- an O vacancy holding two H in amorphous In-Ga-Zn oxide (In:Ga:Zn = 2:3:1), Fermi level at the conduction band minimum, against ½O2 and ½H2: DFT-HSE06 (remark: a learned potential made the glass; not checked against measurements) σ(E_f) over sites, q = +2 0.53 eV, σ(E_f) over sites, q = 0 0.41 eV